Computed values

Task: estimate the DFT (r2SCAN) result for RuMgO4 (Pnc2, #30).
Answer: unit cell dimension a 5.031 Å, b-axis lattice constant 4.495 Å, c 5.566 Å, mass per unit volume 4.997 g/cm3, average nearest-neighbor distance 1.877 Å and shortest Mg nearest-neighbour distance 2.016 Å

Task: estimate the DFT (r2SCAN) result for Ba2ZrFeO6 (Fm-3m).
Answer: cell volume per atom 13.4 Å³/atom

Task: estimate the DFT (r2SCAN) result for TaS4 (P4/mcc, #124).
Answer: DOS near EF (about ±0.2 eV) 0.222 states/eV per atom, modulus of rigidity (Hill average) 58.43 GPa, polycrystalline Young's modulus (Hill) 140.4 GPa, elastic stiffness c11 180.9 GPa, elastic stiffness c12 39.83 GPa and elastic stiffness c13 18.77 GPa

Task: estimate the PET-OMat-S (machine-learned potential) result for SnZrS4 (I-4, #82) (remark: without LO-TO splitting).
Answer: highest Γ-point phonon frequency 367 cm-1

Task: estimate the r2SCAN+rVV10 result for Al2PSb (R3m, #160) ((10-10) plane strained biaxially by -4.5%).
Answer: cell volume per atom 23.1 Å³/atom

Task: estimate the MS2 result for Al2CuLiSeTe3 (P1, #1) (remark: doubtful: it includes the strain energy of another functional's geometry).
Answer: heat of formation -0.63 eV per atom

Task: estimate the MS-B86bl result for Te3SeO8 (C2).
Answer: hole effective mass mh* harmonically averaged over directions 4.068 mₑ

Q: What does DFT (PBEsol) give for Ba2TaNbO6 (Fm-3m)?
A: The bulk modulus is 191 GPa.

Task: estimate the DFT (PBEsol) result for ZrVCN (R3m, #160) (remark: without LO-TO splitting).
Answer: highest Γ-point phonon frequency 664 cm-1

Q: What does HISS give for BaSr3AsBiO (I4mm, #107)?
A: The conduction-band effective mass is 0.26 mₑ.

Task: estimate the BLYP result for GaNi2Sb (P-6m2, #187).
Answer: DOS near EF (about ±0.2 eV) 0.622 states/eV per atom and ⟨vF⟩ 5.671 10⁵ m/s

Q: What does r2SCAN+SOC give for MoTiCN (P31m, #157) (constrained to the HfMoCN lattice)?
A: The DOS near EF (about ±0.4 eV) is 0.469 states/eV per atom.

Q: What does DFT (r2SCAN) give for Li2TlGaTe4 (I-4)?
A: The mass per unit volume is 5.138 g/cm3, the average nearest-neighbor distance is 2.695 Å, the unit cell dimension a is 6.441 Å, the c is 12.44 Å and the mean distance d_avg of the 4 nearest atoms from the Tl site is 2.877 Å.

Task: estimate the TPSS result for ZrMo3Se2Te6 (P3m1).
Answer: DOS near EF (about ±0.4 eV) 0.292 states/eV per atom

Task: estimate the BLYP result for Mo2HfN (Cmmm, #65).
Answer: cell volume per atom 15.2 Å³/atom

Task: estimate the r2SCAN+rVV10 result for TaRuCoZn (F-43m).
Answer: heat of formation -0.30 eV per atom